Computed values

O5SeTiZr [Pm, no. 6] by rev-vdW-DF2 -> magnetic moment 0.01 μB per atom
Co2Ni4Zr(101) [I4/mmm, no. 139], d_slab = 7.3 Å by BEEF-vdW -> magnetic moment 0.62 μB per atom
Na3HoCl6 [P21/c], (010) surface, 3.6 Å film by HSE03 -> magnetic moment 0.40 μB per atom
GeRh2, (100)-oriented film, ca. 11 Å thick, outermost rhodium exchanged for cobalt by HSE06 -> magnetic moment 0.31 μB per atom
CaFe2Si2 [Fmmm, no. 69] by HSE06 (remark: doubtful: the cell isn't fully relaxed) -> magnetic moment 0.93 μB per atom
NiPtSi3V [I212121, no. 24] by r²SCAN -> magnetic moment 0.16 μB per atom
Fe2Ni5Pt [Pbam, no. 55] by r²SCAN -> magnetic moment 1.28 μB per atom
Ni [Fm-3m, no. 225] by LDA -> magnetic moment 0.61 μB per atom; vs expt.: saturation moment per atom 0.606 μB (at absolute zero)